First-principles data

P63mc ZnO(11-20) on I4/mcm Ba3SiO5(110) was studied in r2SCAN+rVV10, where its ideal work of separation (W_sep) equals 1.59 J/m2, its minimum atom–atom distance between film and substrate equals 1.91 Å and its potential step due to the interface dipole equals 2.12 eV. Within r2SCAN+rVV10, the zircon-structured ZrSiO₄(100)–Pt(001) interface (remark: this method failed a lab check: a work of adhesion's change between two substrates) is found to have a separation work of 1.13 J/m2, a W_ad (capped at 2γ_metal) of 1.13 J/m2 and a Young–Dupré contact angle of 123 °. Within r2SCAN+rVV10, ZnF₂(110) on top of MgSb₂O₆(001), fit 3 is found to have an ideal work of separation (W_sep) of 1.50 J/m2, a minimum atom–atom distance between film and substrate of 2.00 Å and a potential step due to the interface dipole of 1.03 eV. Within r2SCAN+rVV10, Tl(101̄0) on top of ZrSe₃(001) (remark: this method failed a lab check: work of separation) is found to have an ideal work of separation (W_sep) of 0.688 J/m2. Au(111) on top of LaInO₃(110) was studied in r2SCAN+rVV10 (remark: this method failed a lab check: work of separation), where its ideal work of separation (W_sep) equals 0.830 J/m2. the Zr-terminated orthorhombic perovskite-structured SrZrO₃(010)–V(110) interface was studied in r2SCAN+rVV10 (remark: this method failed a lab check: a work of adhesion's change between two substrates), where its separation work equals 2.15 J/m2, its W_ad (capped at 2γ_metal) equals 2.15 J/m2 and its Young–Dupré contact angle equals 105 °. Within r2SCAN+rVV10, LaSn₃(110) on top of WS₂(0001) (remark: this method failed a lab check: work of separation) is found to have an ideal work of separation (W_sep) of 0.610 J/m2. Within r2SCAN+rVV10, P-3m1 Ag2F(01-11) on P42/mnm ZnF2(100) (remark: this method failed a lab check: work of separation) is found to have an ideal work of separation (W_sep) of 0.608 J/m2. Within r2SCAN+rVV10, AlP(110) on top of cubic ZnS(110) is found to have an ideal work of separation (W_sep) of 1.89 J/m2, a minimum atom–atom distance between film and substrate of 2.31 Å and a potential step due to the interface dipole of 0.124 eV. Within r2SCAN+rVV10, hexagonal La(0001) on top of CaF₂(111), fit 2 (remark: this method failed a lab check: work of separation) is found to have an ideal work of separation (W_sep) of 0.636 J/m2. InSe(0001) [P6₃/mmc] on top of GdVO₄(100) was studied in r2SCAN+rVV10, where its ideal work of separation (W_sep) equals 0.289 J/m2, its minimum atom–atom distance between film and substrate equals 3.05 Å and its potential step due to the interface dipole equals -0.111 eV. CaF₂(111) on top of RbLaO₂(0001) was studied in r2SCAN+rVV10, where its ideal work of separation (W_sep) equals 0.173 J/m2, its minimum atom–atom distance between film and substrate equals 3.21 Å and its potential step due to the interface dipole equals 0.102 eV. Within r2SCAN+rVV10, cubic ZnS(110) on top of Sr₂ZnN₂(001), fit 2 is found to have an ideal work of separation (W_sep) of 0.670 J/m2, a minimum atom–atom distance between film and substrate of 1.93 Å and a potential step due to the interface dipole of 1.99 eV. TiN(100) on top of Fe(110), fit 2 was studied in r2SCAN+rVV10, where its ideal work of separation (W_sep) equals 2.28 J/m2, its minimum atom–atom distance between film and substrate equals 2.31 Å and its work function difference (TiN minus Fe) equals -2.26 eV. P63mc InN(0001)A on Fm-3m HfO2(111) was studied in r2SCAN+rVV10, where its ideal work of separation (W_sep) equals 0.954 J/m2, its minimum atom–atom distance between film and substrate equals 1.49 Å and its potential step due to the interface dipole equals 0.689 eV. Within r2SCAN+rVV10, LiBr(100) on top of ZrSe₃(001) is found to have an ideal work of separation (W_sep) of 0.224 J/m2, a minimum atom–atom distance between film and substrate of 3.42 Å and a potential step due to the interface dipole of 0.137 eV. Within r2SCAN+rVV10, TiC(100) on top of Cd(0001) is found to have an ideal work of separation (W_sep) of 1.28 J/m2, a minimum atom–atom distance between film and substrate of 2.30 Å and a work function difference (TiC minus Cd) of 0.708 eV. Within r2SCAN+rVV10, MgO(100) on top of NaScO₂(101̄4) is found to have an ideal work of separation (W_sep) of 0.573 J/m2, a minimum atom–atom distance between film and substrate of 2.28 Å and a potential step due to the interface dipole of 0.129 eV. Within r2SCAN+rVV10, LiBr(100) on top of HfSe₃(001) is found to have an ideal work of separation (W_sep) of 0.227 J/m2, a minimum atom–atom distance between film and substrate of 3.42 Å and a potential step due to the interface dipole of 0.184 eV. Pnma SrHfO3(010) on Pbam PbZrO3(001) was studied in r2SCAN+rVV10, where its ideal work of separation (W_sep) equals 2.78 J/m2, its minimum atom–atom distance between film and substrate equals 2.06 Å and its potential step due to the interface dipole equals -1.22 eV. Within r2SCAN+rVV10, hexagonal GaN(101̄0) on top of TeO₃(011̄2) is found to have an ideal work of separation (W_sep) of 1.84 J/m2, a minimum atom–atom distance between film and substrate of 1.80 Å and a potential step due to the interface dipole of -2.96 eV. Within r2SCAN+rVV10, R-3m YOF(0001) on P4/nmm SrTiN2(001) is found to have an ideal work of separation (W_sep) of 0.429 J/m2, a minimum atom–atom distance between film and substrate of 2.57 Å and a potential step due to the interface dipole of -0.00825 eV. TiTe₂(0001) on top of KH(110) was studied in r2SCAN+rVV10 (remark: this method failed a lab check: work of separation), where its ideal work of separation (W_sep) equals 0.288 J/m2. Within r2SCAN+rVV10, CaCN₂(011̄2) on top of Rb₂CaH₄(001) is found to have an ideal work of separation (W_sep) of 0.348 J/m2, a minimum atom–atom distance between film and substrate of 2.48 Å and a potential step due to the interface dipole of 0.557 eV. Au(111) on top of YbHg(111) was studied in r2SCAN+rVV10, where its ideal work of separation (W_sep) equals 2.46 J/m2, its minimum atom–atom distance between film and substrate equals 2.83 Å and its work function difference (Au minus YbHg) equals 2.53 eV. P4/nmm LaOBr(001) on P21/m TiS3(001), fit 2 was studied in r2SCAN+rVV10, where its ideal work of separation (W_sep) equals 0.230 J/m2, its minimum atom–atom distance between film and substrate equals 3.41 Å and its potential step due to the interface dipole equals 0.0295 eV. Within r2SCAN+rVV10, Im-3m Mo(111) on R-3m CdCl2(0001) (remark: this method failed a lab check: work of separation) is found to have an ideal work of separation (W_sep) of 0.479 J/m2. Within r2SCAN+rVV10, Pm-3m CsCl(110) on Imma MgB7(010) is found to have an ideal work of separation (W_sep) of 0.638 J/m2, a minimum atom–atom distance between film and substrate of 2.37 Å and a potential step due to the interface dipole of -1.00 eV. BaF₂(110) on top of MgTe₂O₅(001) was studied in r2SCAN+rVV10, where its ideal work of separation (W_sep) equals 0.421 J/m2, its minimum atom–atom distance between film and substrate equals 2.37 Å and its potential step due to the interface dipole equals -0.338 eV. Im-3m Mo(110) on P63/mmc Ti2AlC(0001) was studied in r2SCAN+rVV10, where its ideal work of separation (W_sep) equals 5.02 J/m2, its minimum atom–atom distance between film and substrate equals 2.59 Å and its work function difference (Mo minus Ti₂AlC) equals -0.00917 eV. Within r2SCAN+rVV10, Pm-3m LaB6(111) on P63/mmc NiSb(10-10) is found to have an ideal work of separation (W_sep) of 0.860 J/m2, a minimum atom–atom distance between film and substrate of 2.31 Å and a work function difference (LaB₆ minus NiSb) of -0.896 eV. Cr₅B₃(112) on top of Li₃As(0001) was studied in r2SCAN+rVV10 (remark: this method failed a lab check: work of separation), where its ideal work of separation (W_sep) equals 1.95 J/m2.